DFT results

## vacuum-separated HfO2 (111) slab containing 5 cation layers and constructed from the monoclinic structure (space group P21/c), added O coverage of 4 per 49 Å² on each face, bound as peroxide
r2SCAN+rVV10 results
remark: not checked against measurements
mean cation Bader charge QB in cation layer 1 from the surface, averaged over the upper and lower faces: 2.64 e
mean cation Bader charge QB in cation layer 2 from the surface, averaged over the upper and lower faces: 2.65 e
mean cation Bader charge QB in cation layer 3 from the surface, averaged over the upper and lower faces: 2.66 e

## slab model of the orthorhombic Pca21 ZrO2 (001) surface (free-standing, 8 cation layers), Ps along c, 1 × (F⁻ adsorbed on the + face, F replacing O on the − face) per cell of area 27 Å²
r2SCAN+rVV10 results
remark: not checked against measurements
average cation Bader charge in cation layer 1 (counted from the positive polar surface): 2.65 e
average cation Bader charge in cation layer 2 (counted from the positive polar surface): 2.68 e
average cation Bader charge in cation layer 3 (counted from the positive polar surface): 2.68 e
average cation Bader charge in cation layer 4 (counted from the positive polar surface): 2.68 e
average cation Bader charge in cation layer 5 (counted from the positive polar surface): 2.68 e
average cation Bader charge in cation layer 6 (counted from the positive polar surface): 2.68 e